Calculated properties

r2SCAN+rVV10 gives tris(dimethylamino)silane adsorbed on a full inhibitor layer of butanethiol (bound by BuSH → C4H9* + S* + ½ H2; 2.7 per nm²) on bare W(110) (1.48 nm² cell) a shortest nitrogen–hydrogen distance, from the molecule to an inhibitor of 2.45 Å, a height of the precursor Si atom above the topmost heavy atom of the undisturbed layer of 0.9 Å and a net Bader charge of the adsorbed molecule of 0.02 e.